{"formula": "Nb", "sg": "Im-3m", "case": "Ge_Nb defect", "xc": "r2SCAN", "relaxation volume in a 216-site supercell [Å^3]": -3.9, "minimum interatomic distance between the defect atom and Nb [Å]": 2.86, "Q_Bader(Ge), defect atom [e]": -1.14}
{"formula": "SiC", "sg": "P63mc", "case": "Sn on Si's site at the quadruple Shockley stacking fault (4,4) on (0001), 4H polytype, Zhdanov numbers counted towards the Si face, charge 0", "xc": "r2SCAN (VASP)", "relaxation volume far from the fault [Å^3]": 9.7}
{"formula": "zinc-blende GaAs", "case": "(N_As–V_As) defect complex, lowest-energy configuration for each charge state", "xc": "DD-r2SCAN", "V_rel (q = +1, EF = VBM) [Å^3]": -35.2, "charge-state +1 relaxation volume, Fermi level pinned to the conduction band edge [Å^3]": -17.1, "lowest (most negative or least positive) strain derivative of the formation energy among defect orientations, (001) biaxial tension, charge state +1, Fermi level at the valence band maximum [meV/%]": 112, "upper bound over defect orientations of the formation energy change per unit tensile biaxial strain in the (001) plane, charge +1, Fermi level at VBM [meV/%]": 264, "lowest slope of formation energy vs. tensile strain among defect orientations, uniaxial stress along [110], charge +1, Fermi level at the valence band maximum [meV/%]": 27, "maximum strain derivative of the defect formation energy over orientations, uniaxial tension along [110], charge state +1, Fermi level at the VBM [meV/%]": 190}
{"formula": "Si-I", "case": "Rh_i defect, lowest-energy configuration for each charge state", "xc": "DD-r2SCAN", "V_rel (q = +1, EF = VBM) [Å^3]": 4.7, "charge-state +1 relaxation volume, Fermi level pinned to the conduction band edge [Å^3]": 2.0, "slope of defect formation energy vs. (001) biaxial tensile strain, charge state +1, Fermi level at VBM [meV/%]": -37, "strain coefficient of the formation energy for uniaxial stress along [110], tension positive, charge state q = +1, EF = VBM [meV/%]": -17}
{"formula": "wurtzite GaN", "sg": "P63mc", "case": "(P_N–N_i) defect complex, lowest-energy configuration for each charge state", "xc": "HSE06", "remark": "not checked against measurements", "V_rel (q = -1, EF = VBM) [Å^3]": 22.7, "charge-state -1 relaxation volume, Fermi level pinned to the conduction band edge [Å^3]": 16.6, "slope of defect formation energy vs. (001) biaxial tensile strain, charge state -1, Fermi level at VBM [meV/%]": -439, "lowest slope of formation energy vs. tensile strain among defect orientations, uniaxial stress along [100], charge -1, Fermi level at the valence band maximum [meV/%]": -167, "maximum strain derivative of the defect formation energy over orientations, uniaxial tension along [100], charge state -1, Fermi level at the VBM [meV/%]": -117}
{"formula": "hexagonal La2O3", "sg": "P-3m1", "case": "Si on La's site next to a vacancy of O, in its lowest form at each charge", "xc": "HSE06", "remark": "not checked against measurements", "V_rel (q = +2, EF = VBM) [Å^3]": 0.4, "charge-state +2 relaxation volume, Fermi level pinned to the conduction band edge [Å^3]": 2.1}
{"formula": "RuSi", "sg": "Pm-3m", "case": "fluorine trapped by the silicon vacancy, F coordination: 8 Ru + 6 Si", "xc": "r2SCAN", "remark": "rough, from a coarse k-mesh", "relaxation volume [Å^3]": 0.4}
{"formula": "beta-Si3N4", "case": "(B_Si–P_Si) defect complex, lowest-energy configuration for each charge state", "xc": "r2SCAN", "remark": "not checked against measurements", "relaxation volume in charge state 0 [Å^3]": -10.1, "slope of the defect formation energy versus biaxial strain in the (001) plane (tensile positive) for charge state 0 [meV/%]": 250, "strain derivative of the defect formation energy for uniaxial stress along [100] (tensile strain positive), charge state 0, minimum over defect orientations [meV/%]": 66, "rate of change of the formation energy with uniaxial-stress tensile strain along [100], q = 0, highest value over orientations [meV/%]": 81}
{"formula": "C", "sg": "Fd-3m", "case": "O_C defect, lowest-energy configuration for each charge state", "xc": "r2SCAN", "V_rel (q = +1, EF = VBM) [Å^3]": 2.9, "charge-state +1 relaxation volume, Fermi level pinned to the conduction band edge [Å^3]": 3.7, "slope of defect formation energy vs. (001) biaxial tensile strain, charge state +1, Fermi level at VBM [meV/%]": -143, "lowest slope of formation energy vs. tensile strain among defect orientations, uniaxial stress along [110], charge +1, Fermi level at the valence band maximum [meV/%]": -143, "maximum strain derivative of the defect formation energy over orientations, uniaxial tension along [110], charge state +1, Fermi level at the VBM [meV/%]": 2}
{"formula": "NiSi2", "sg": "Fm-3m", "case": "Cd on Ni's site", "xc": "RPBE", "remark": "not checked against measurements", "relaxation volume [Å^3]": 23.4, "slope of the defect formation energy versus biaxial strain in the (001) plane (tensile positive) [meV/%]": -117, "formation energy change per unit tensile strain under [100] uniaxial stress [meV/%]": -34}
{"formula": "Mo3Si", "sg": "Pm-3n", "case": "V_Mo defect", "xc": "r2SCAN", "relaxation volume in a 128-site supercell [Å^3]": -6.0}
{"formula": "monoclinic HfO2", "case": "Mn_Hf defect, lowest-energy configuration for each charge state", "xc": "HSE06", "remark": "not checked against measurements", "V_rel (q = -1, EF = VBM) [Å^3]": -0.3, "charge-state -1 relaxation volume, Fermi level pinned to the conduction band edge [Å^3]": -0.4}
{"formula": "VSi2", "sg": "P6222", "case": "v_Si defect", "xc": "r2SCAN", "relaxation volume in a 162-site supercell [Å^3]": -2.0}
{"formula": "Al3Lu", "sg": "Pm-3m", "case": "antisite–interstitial pair (Lu_Al + Al_i), most stable of the geometries considered", "xc": "r2SCAN", "relaxation volume in a 108-site supercell [Å^3]": 39.7}
{"formula": "sapphire (Al2O3)", "case": "As_O defect, lowest-energy configuration for each charge state", "xc": "r2SCAN", "remark": "not checked against measurements", "relaxation volume in charge state 0 [Å^3]": 19.8}
{"formula": "α-Co", "case": "(Cu_Co–V_Co) defect complex, at the energy minimum of the migration path", "xc": "PBEsol", "remark": "a rival form or path lies close; the same calculation in RPBE missed its lab check", "relaxation volume [Å^3]": -2.4}
{"formula": "InGaZnO4", "sg": "P2/m", "case": "(N_O–V_Zn) defect complex, ordered cations, ground-state configuration in each charge state", "xc": "DD-r2SCAN", "remark": "not checked against measurements", "V_rel (q = -2, EF = VBM) [Å^3]": 1.5, "charge-state -2 relaxation volume, Fermi level pinned to the conduction band edge [Å^3]": -5.9}
{"formula": "W", "sg": "Im-3m", "case": "C_i defect", "xc": "r2SCAN", "relaxation volume in a 216-site supercell [Å^3]": 8.5, "minimum interatomic distance between the defect atom and W [Å]": 1.94, "Q_Bader(C), defect atom [e]": -1.73}
{"formula": "alpha-MoSi2", "sg": "I4/mmm", "case": "S on Si's site", "xc": "r2SCAN", "remark": "not checked against measurements", "relaxation volume [Å^3]": 1.0, "slope of the defect formation energy versus biaxial strain in the (001) plane (tensile positive) [meV/%]": -69, "formation energy change per unit tensile strain under [100] uniaxial stress [meV/%]": -26}
{"formula": "sinoite (Si2N2O)", "case": "Ge_Si defect, lowest-energy configuration for each charge state", "xc": "r2SCAN", "remark": "not checked against measurements", "relaxation volume in charge state 0 [Å^3]": 4.3, "slope of the defect formation energy versus biaxial strain in the (001) plane (tensile positive) for charge state 0 [meV/%]": -61, "strain derivative of the defect formation energy under uniaxial tension along [100], charge state 0 [meV/%]": -27}
{"formula": "alpha-quartz SiO2", "sg": "P3221", "case": "Li_i defect, lowest-energy configuration for each charge state", "xc": "r2SCAN", "remark": "not checked against measurements", "V_rel (q = +1, EF = VBM) [Å^3]": 4.6, "charge-state +1 relaxation volume, Fermi level pinned to the conduction band edge [Å^3]": 19.5, "slope of defect formation energy vs. (001) biaxial tensile strain, charge state +1, Fermi level at VBM [meV/%]": -26, "lowest slope of formation energy vs. tensile strain among defect orientations, uniaxial stress along [100], charge +1, Fermi level at the valence band maximum [meV/%]": -17, "maximum strain derivative of the defect formation energy over orientations, uniaxial tension along [100], charge state +1, Fermi level at the VBM [meV/%]": -8}
{"formula": "monoclinic Ga2O3", "case": "(N_O–Si_Ga) defect complex, lowest-energy configuration for each charge state", "xc": "r2SCAN", "remark": "not checked against measurements", "relaxation volume in charge state 0 [Å^3]": -3.1, "slope of the defect formation energy versus biaxial strain in the (001) plane (tensile positive) for charge state 0 [meV/%]": 31, "strain derivative of the defect formation energy under uniaxial tension along [100], charge state 0 [meV/%]": -22}
{"formula": "Al3Sc", "sg": "Pm-3m", "case": "Ga_Al at the (111) APB, 1/2[1-10] translation across the fault plane", "xc": "r2SCAN (VASP)", "relaxation volume far from the fault [Å^3]": -0.8}
{"formula": "Ni2Si", "sg": "Pnma", "case": "oxygen trapped by the nickel vacancy, energetically preferred site on the nickel sublattice, oxygen adjacent to 2 Si and 2 Ni", "xc": "r2SCAN", "remark": "rough, from a coarse k-mesh", "relaxation volume [Å^3]": 4.0}